WC gives the (11-20) surface of CoAg (space group P-6m2) (5.3 Å film) (remark: doubtful: it includes the strain energy of another functional's geometry) a γ_surf of 1.50 J/m^2.

MEAM (force field) gives the Fe4Co (110) surface (space group I4/m) (13.5 Å slab) a γ_surf of 2.45 J/m^2.

DFT-PBE predicts that the LiAuAsCl (010) surface (space group Pmmn) (7.1 Å slab) (remark: doubtful: it includes the strain energy of another functional's geometry) has a γ_surf of 0.44 J/m^2.

DFT-PBEsol gives the HfWO4 (010) surface (space group Pmmm) (17.1 Å slab) a γ_surf of 1.18 J/m^2.

DFT-PBEsol gives the orthorhombic nickel germanide (100) surface (5.4 Å slab) (remark: doubtful: it includes the strain energy of another functional's geometry) a γ_surf of 1.87 J/m^2.

DFT-PBEsol gives the BaHfO2 (11-20) surface (space group R3m) (3.7 Å slab) a γ_surf of 0.21 J/m^2.

DFT (r2SCAN) predicts that the monoclinic lithium metaborate (010) surface (8.7 Å slab) has a γ_surf of 0.70 J/m^2.

r2SCAN+rVV10 gives the rock salt thorium monoantimonide (001) surface (18.9 Å slab) a γ_surf of 0.82 J/m^2.

Experiment gives ZnSe (F-43m) a surface energy of 0.6 J/m² ((110) face, fracture energy, fracture experiments). DFT (LDA) predicts that the hexagonal zinc selenide (11-20) surface (6.1 Å slab) has a γ_surf of 0.51 J/m^2.

DFT-PBE predicts that the (11-20) surface of PtCuSn2 (space group P-3m1) (4.1 Å film) (remark: doubtful: it includes the strain energy of another functional's geometry) has a γ_surf of 0.89 J/m^2.

MACE-MPA-0 (machine-learned potential) predicts that the Nb2AlC MAX phase (11-20) surface (space group P6_3/mmc) (6.2 Å slab) has a γ_surf of 2.31 J/m^2.

SevenNet-0 (machine-learned potential) gives the O'3-sodium nickel oxide (100) surface (space group C2/m) (5.0 Å slab) a γ_surf of 1.21 J/m^2.

DFT-PBE gives the AuGa2 (111) surface (space group Fm-3m) (14.3 Å slab) a γ_surf of 0.60 J/m^2.

PET-OMat-S+D3(BJ) (machine-learned potential) gives the GaAl2N3 (11-20) surface (space group P3m1) (4.7 Å slab) a γ_surf of 2.57 J/m^2.

AM05 predicts that the CoNiGeSi (010) surface (space group Pmn2_1) (5.3 Å slab) (remark: doubtful: it includes the strain energy of another functional's geometry) has a γ_surf of 2.39 J/m^2.

DFT (r2SCAN) predicts that the In3Al2GaP3As3 (010) surface (space group Cm) (18.4 Å slab) (remark: doubtful: it includes the strain energy of another functional's geometry) has a γ_surf of 0.78 J/m^2.

Measurements on Si3N4 (phase not stated) find a mean surface energy of 1.8 J/m² (powder, clean, not oxidised). r2SCAN+D4 gives the beta-silicon nitride (0001) surface (7.3 Å slab) (remark: doubtful: it includes the strain energy of another functional's geometry) a γ_surf of 3.23 J/m^2.

Experimentally, Y2O3 (cubic, Ia-3) has a mean surface energy of 1.66 J/m² (surface enthalpy). PET-MAD-S 1.6 (machine-learned potential) predicts that the (010) surface of Y2O3 (space group Pbcn) (5.8 Å film) has a γ_surf of 1.64 J/m^2.

DFT (r2SCAN) gives the CsCl-type cesium hydride (110) surface (space group Pm-3m) (16.3 Å slab) (remark: doubtful: it includes the strain energy of another functional's geometry) a γ_surf of 0.20 J/m^2.

DFT (r2SCAN) predicts that the iron tellurate (001) surface (space group P4_2/mnm) (17.9 Å slab) (remark: not the ground state; doubtful: it includes the strain energy of another functional's geometry) has a γ_surf of 0.65 J/m^2.

BLYP gives the (110) surface of L10 NiCu (space group P4/mmm) (14.2 Å film) a γ_surf of 1.60 J/m^2.

DFT-PBEsol predicts that the (100) surface of LaSi2TaO8 (space group I-4m2) (10.3 Å film) has a γ_surf of 0.50 J/m^2.

DFT-PBEsol gives the Ge3STe2 (010) surface (space group Cm) (6.1 Å slab) a γ_surf of 0.43 J/m^2.

DFT-PBE gives the (001) surface of rock-salt YBi (space group Fm-3m) (15.6 Å film) (remark: doubtful: it includes the strain energy of another functional's geometry) a γ_surf of 0.45 J/m^2.